Calculated properties

Q: What does r²SCAN+U give for tetragonal NbCrO4 in P-42_1m?
A: The net spin moment is 0.00 μ_B/atom.

Task: estimate the r²SCAN+rVV10 result for the tetragonal PbIn2CdP4(1 0 0) surface in I-4.
Answer: surface formation energy 0.77 J/m^2

Task: estimate the Boltzmann equation in r²SCAN+rVV10 result for monoclinic HgS in C2/c (temperature: 300).
Answer: r2SCAN BTE lattice thermal conductivity at 300 K, averaged over x, y and z 1.11 W m⁻¹ K⁻¹, lowest directional κL at 300 K (r2SCAN, phonon BTE) 0.85 W m⁻¹ K⁻¹, ratio of maximum to minimum directional lattice thermal conductivity at 300 K from the Boltzmann transport equation with the r2SCAN functional 1.76, average phonon linewidth-to-frequency ratio at 300 K from the Boltzmann transport equation with r2SCAN 4.03 % and coherence fraction κC/(κP + κC) at 300 K from r2SCAN BTE calculations 10.48 %

Q: What does r2SCAN give for the tetragonal PdRh3Ac2Ge4(1 0 3) surface in P-4m2?
A: The surface formation energy is 0.97 J/m^2.

Task: estimate the r2SCAN result for Na3Li2SbO5 in C2/m.
Answer: crystallographic density Dx 3.65 g cm⁻³, decomposition energy ΔEd (compound minus competing phases) 48 meV atom⁻¹ and cohesive energy Ec 3.92 eV atom⁻¹

Task: estimate the PBEsol result for tetragonal Cd7Ag4La in I4_1/a.
Answer: net spin moment 0.00 μ_B/atom

Q: What does r2SCAN give for La2Ta3O8S2 in Pnnm?
A: The cell volume per atom is 14.9 Å^3/atom.

Q: What does HSE06 with spin-orbit coupling where it matters, over all directions give for PbLa10S16 in P-4 (carriers: electrons)?
A: The CBM effective mass is 0.85 m_e.

Q: What does an optimally tuned hybrid with spin-orbit coupling give for Ge11Si3Se20S8 in P222?
A: The calculated band gap is 3.00 eV.

Task: estimate the a hydrogen-like model (on r²SCAN's band mass) result for a Li_Be center in trigonal Be2Li4As2S in P-3m1 (remark: a hydrogen-like estimate).
Answer: acceptor charge transition level referenced to the VBM 0.08 eV and energy separation between the deepest defect level and the nearest band edge 0.08 eV

Task: estimate the r²SCAN+rVV10 result for tetragonal Ga4GeN5 in I-4.
Answer: transparency bandwidth above the lowest plasmon energy 3.00 eV, hyperbolic window width ΔE 0.00 eV, C* 24, L* value 22, color coordinate a* 0.00 and CIE b* -24

Task: estimate the r²SCAN+rVV10 result for NH4K3Na3Tl3Be4InAlF22 in P1.
Answer: formation energy from the elements -2.80 eV atom⁻¹

Task: estimate the r2SCAN result for the orthorhombic Ru7TiO16(1 0 0) surface in Immm.
Answer: surface formation energy 1.11 J/m^2

Q: What does HSE06 give for Li2GaGeO3N in Ama2?
A: The net spin moment is 0.00 μ_B/atom.

Q: What does r2SCAN give for orthorhombic Ge2As2S7 in Pna2_1?
A: The cell volume per atom is 33.3 Å^3/atom.

Q: What does r2SCAN give for tetragonal NbHfC2 in I4_1/amd?
A: The TDDFT absorption depth at 30.4 nm is 6.9 nm, the TDDFT absorption depth at 58.4 nm is 6.7 nm, the 30.4 nm reflectivity calculated with time-dependent DFT is 3.13 % and the 58.4 nm reflectivity calculated with time-dependent DFT is 32.7 %.

Task: estimate the r2SCAN result for cubic Sc5MgO8 in F-43m.
Answer: ρ(300 K) for 8 nm × 8 nm wire from r2SCAN 87.2 micro-ohm cm

Q: What does r2SCAN give for triclinic Al4Y4O11 in P1?
A: The lattice thermal conductivity along the a axis at 300 K from the Boltzmann transport equation with r2SCAN is 9.28 W m⁻¹ K⁻¹, the BTE-calculated b-direction phonon thermal conductivity κph at 300 K in r2SCAN is 7.57 W m⁻¹ K⁻¹, the c-axis lattice thermal conductivity at 300 K from the Boltzmann transport equation with r2SCAN is 10.41 W m⁻¹ K⁻¹, the κ-weighted median phonon MFP (r2SCAN, BTE, 300 K) is 97.9 nm, the average LTC at 300 K excluding isotope scattering, from r2SCAN Boltzmann transport calculations is 9.09 W m⁻¹ K⁻¹ and the four-phonon scattering rate of heat-carrying phonons normalized to their total rate at 300 K (Boltzmann equation, r2SCAN functional) is 2.9 %.

Task: estimate the r2SCAN result for orthorhombic AuPt2Sr2 in Cmce.
Answer: cell volume per atom 23.9 Å^3/atom

Task: estimate the PBEsol, with HSE06's band energies result for trigonal AlGaAu2O4 in P-3m1 (carriers: holes).
Answer: hole mobility μh along the most favorable axis, calculated with full matrix elements 170 cm²/(V s), basal-plane hole mobility (tetragonal, trigonal or hexagonal crystal) 170 cm²/(V s), μp ∥ c (uniaxial crystal) 18 cm²/(V s), μW for holes 770 cm²/(V s), momentum scattering time of holes 44 fs and magnitude of the Seebeck coefficient at a hole concentration of 10¹⁸ cm⁻³ in that model 580 μV K⁻¹

Task: estimate the r2SCAN result for MgZnAsI in P-3m1.
Answer: bulk modulus 23 GPa

Task: estimate the r2SCAN result for BaTc3N6 in P-62m.
Answer: net spin moment 0.00 μ_B/atom

Task: estimate the r²SCAN+U with the gap of HSE06, with independent particles result for orthorhombic TiLaO3.
Answer: 248 nm k value of the film 0.08 and optical constant n of the film at a wavelength of 248 nm 2.43

Task: estimate the r2SCAN result for the (3-2-12) surface of CoAlSi6 in R-3 (no spin).
Answer: E_vac − EF 4.55 eV